DFT results

1. Y₂RuAu [P4/mmm]: DFT-r2SCAN field gradient's asymmetry (Au) 0.00, quadrupole coupling size (Au) 107 MHz, highest NQR line (Au) 53.7 MHz